Calculated properties

formula	symmetry	case	theory	remark	result
W4Ru3Co	I4/mmm	on the lattice of Ta4Ru3Co	PBEsol+DMFT	-	largest lasting moment of a d shell in the paramagnet 1.204 μB; largest instantaneous moment of a d shell 1.709 μB; mass enhancement of the quasiparticles 2.257
Fe4Hf5Ge	P4/mmm	-	PBEsol+DMFT	-	largest lasting moment of a d shell in the paramagnet 0.264 μB; largest instantaneous moment of a d shell 1.690 μB; mass enhancement of the quasiparticles 1.246
Pt5Ni	P4/mmm	-	PBEsol+DMFT	-	largest lasting moment of a d shell in the paramagnet 0.326 μB; largest instantaneous moment of a d shell 1.053 μB; mass enhancement of the quasiparticles 1.189
Sn2Ni	I4/mcm	-	PBEsol+DMFT	-	largest lasting moment of a d shell in the paramagnet 0.043 μB; largest instantaneous moment of a d shell 0.953 μB; mass enhancement of the quasiparticles 1.148
TaNb2TiC4	P2/m	-	PBEsol+DMFT	-	largest lasting moment of a d shell in the paramagnet 0.053 μB; largest instantaneous moment of a d shell 1.653 μB; mass enhancement of the quasiparticles 1.050
Pd3MnLa2P4	P-4m2	-	PBEsol+DMFT	not the ground state	largest lasting moment of a d shell in the paramagnet 3.280 μB; largest instantaneous moment of a d shell 3.480 μB
Sn3Fe2V	Cmmm	-	PBEsol+DMFT	-	largest lasting moment of a d shell in the paramagnet 1.823 μB; largest instantaneous moment of a d shell 2.321 μB
FeMo3Hf2	R-3m	keeping the Hf2Mn3Fe lattice	PBEsol+DMFT	-	largest lasting moment of a d shell in the paramagnet 0.341 μB; largest instantaneous moment of a d shell 1.770 μB; mass enhancement of the quasiparticles 1.203
Hg2Mn2SeTe3	Cm	keeping the Zn2Hg2SeTe3 lattice	PBEsol+DMFT	-	largest lasting moment of a d shell in the paramagnet 4.346 μB; largest instantaneous moment of a d shell 4.399 μB
Fe2YN6	P6/mmm	-	PBEsol+DMFT	-	largest lasting moment of a d shell in the paramagnet 0.102 μB; largest instantaneous moment of a d shell 1.566 μB; mass enhancement of the quasiparticles 1.167
GaNb4C2P	P-6m2	at 4.5 GPa	PBEsol+DMFT	-	largest lasting moment of a d shell in the paramagnet 0.050 μB; largest instantaneous moment of a d shell 1.691 μB; mass enhancement of the quasiparticles 1.065
Hg2PdTi	P4/mmm	-	PBEsol+DMFT	not the ground state	largest lasting moment of a d shell in the paramagnet 1.440 μB; largest instantaneous moment of a d shell 2.112 μB; mass enhancement of the quasiparticles 2.292
Al6Fe5Mn	P4/mmm	[110]–[001] shear strain: +3.38%	PBEsol+DMFT	-	largest lasting moment of a d shell in the paramagnet 2.112 μB; largest instantaneous moment of a d shell 2.642 μB
Mo2Pb2NO5	P4/mmm	-	PBEsol+DMFT	-	largest lasting moment of a d shell in the paramagnet 0.204 μB; largest instantaneous moment of a d shell 1.677 μB; mass enhancement of the quasiparticles 1.248
Cr2NbSe5S	Cm	[010] axis strained uniaxially by -0.5%	PBEsol+DMFT	-	largest lasting moment of a d shell in the paramagnet 2.765 μB; largest instantaneous moment of a d shell 3.106 μB
IrFeCaGe2	F222	ordered variant in F222	PBEsol+DMFT	-	largest lasting moment of a d shell in the paramagnet 1.388 μB; largest instantaneous moment of a d shell 2.125 μB; mass enhancement of the quasiparticles 2.284
TiBaS3	Pm-3m	-	PBEsol+DMFT	-	largest lasting moment of a d shell in the paramagnet 0.034 μB; largest instantaneous moment of a d shell 1.461 μB
MoCdF6	R-3	biaxial ε∥ = -1.6%, (0001) plane	PBEsol+DMFT	-	largest lasting moment of a d shell in the paramagnet 1.865 μB; largest instantaneous moment of a d shell 2.090 μB
Sn3Pd2Ag6Sb	Pmm2	-	PBEsol+DMFT	-	largest lasting moment of a d shell in the paramagnet 0.015 μB; largest instantaneous moment of a d shell 0.594 μB; mass enhancement of the quasiparticles 1.007
CrMn	P4/nmm	-	PBEsol+DMFT	-	largest lasting moment of a d shell in the paramagnet 0.513 μB; largest instantaneous moment of a d shell 2.042 μB; mass enhancement of the quasiparticles 1.494
RuTaP	Pnma	-	PBEsol+DMFT	-	largest lasting moment of a d shell in the paramagnet 0.000 μB; largest instantaneous moment of a d shell 1.458 μB; mass enhancement of the quasiparticles 1.054
L12 Co3Pt	-	biaxial ε∥ = -0.8%, (110) plane	PBEsol+DMFT	-	largest lasting moment of a d shell in the paramagnet 0.864 μB; largest instantaneous moment of a d shell 1.655 μB; mass enhancement of the quasiparticles 2.280
Ni	R-3m	-	PBEsol+DMFT	-	largest lasting moment of a d shell in the paramagnet 0.320 μB; largest instantaneous moment of a d shell 1.041 μB; mass enhancement of the quasiparticles 2.234
ReFe6Ge6	P6/mmm	-	PBEsol+DMFT	-	largest lasting moment of a d shell in the paramagnet 1.316 μB; largest instantaneous moment of a d shell 2.068 μB; mass enhancement of the quasiparticles 3.231